First-principles data

formula  space group  functional  atomic volume [Å^3/atom]
FNiV  R3m, rhombohedral  PET-OMAD-S (machine-learned potential)  11.0